Simulation summary

* Sc2GeO5 in C2/c: r2SCAN hole effective mass at 2 degrees from the crystallographic c direction 2.8 m_0, effective mass of holes in the b direction 28 m_0, effective hole mass along a direction tilted 2° from the normal to the b–c plane 29 m_0